{"formula": "Mg2HfFe9", "sg": "R-3m", "xc": "r2SCAN", "D(EF) with spin-orbit interaction [per eV per atom]": 0.63, "E_coh (SOC) [eV per atom]": 4.16}
{"formula": "Sr2Au2Bi", "sg": "Cmmm", "xc": "r²SCAN+rVV10", "D(EF) with spin-orbit interaction [per eV per atom]": 0.29}